Computed values

Calculations on the point defect Gd_Sc in Sc6MoO12 in R-3, No. 148 (at the chemical potential limit most favorable to the defect) with r²SCAN with HSE06 band edges (remark: further charges may be stable) yield a formation energy with the Fermi level at midgap of 0.80 eV.